Computed values

Q: What does r2SCAN meta-GGA give for the (010) surface of Cd3NiCr8S16 (Cc)?
A: The surface energy is 1.19 J/m^2.

Task: estimate the r2SCAN+rVV10 result for the (110) surface of Nb4Mn8AlSn3 (Pm-3m).
Answer: surface energy 1.78 J/m^2

Task: estimate the r2SCAN meta-GGA result for trigonal BiGaO₃(101̄1) surface (P3₁).
Answer: surface energy 1.14 J/m^2

Q: What does r2SCAN+rVV10 give for monoclinic CsFeSe₂(100) surface (C2/c)?
A: The surface energy is 0.43 J/m^2.